## silicon-doped diamond (Fd-3m, 1.56% of C sites substituted, 2.8×10²¹ cm⁻³), non-SOC calculation, ordered array of neutral impurities, host at its undoped r2SCAN lattice constants
r2SCAN results
remark: not checked against measurements
number of free carriers per dopant atom in the host bands: 0.00